Computed values

SnGe in F-43m by PBEsol => volume per atom 28.5 A^3/atom